Task: estimate the r2SCAN result for YRh4GaSn2 in R-3m, #166.
Answer: Fermi-level density of states 0.53 per eV per atom

Task: estimate the r²SCAN+rVV10 result for AuSn2Te in R-3m, #166.
Answer: Fermi-level density of states 0.42 per eV per atom

Task: estimate the r2SCAN result for Sr2Pt3Al4Si in P-4m2, #115.
Answer: Fermi-level density of states 0.46 per eV per atom

Task: estimate the r2SCAN result for NbWB in Cmcm, #63.
Answer: Fermi-level density of states 0.30 per eV per atom

Q: What does r2SCAN give for La6RuRhPt2 in R3, #146?
A: The Fermi-level density of states is 0.69 per eV per atom.

Q: What does r2SCAN give for LaAuGa2Al in Imm2, #44?
A: The Fermi-level density of states is 0.24 per eV per atom.

Q: What does r²SCAN+rVV10 give for Sr3RhSb3 in C2/m, #12?
A: The Fermi-level density of states is 0.44 per eV per atom.

Q: What does r²SCAN+rVV10 give for Y8SiTe3Se3 in R-3m, #166?
A: The Fermi-level density of states is 0.46 per eV per atom.

Task: estimate the r2SCAN result for Zr2PtGa8 in P4/mmm, #123.
Answer: Fermi-level density of states 0.30 per eV per atom

Task: estimate the r2SCAN result for Ti4Fe3Ni in Pmmm, #47.
Answer: Fermi-level density of states 0.54 per eV per atom

Q: What does r²SCAN+rVV10 give for Ag2PSe5 in P1, #1?
A: The Fermi-level density of states is 0.32 per eV per atom.

Task: estimate the r2SCAN result for La7Zn3N2 in Cmmm.
Answer: Fermi-level density of states 0.65 per eV per atom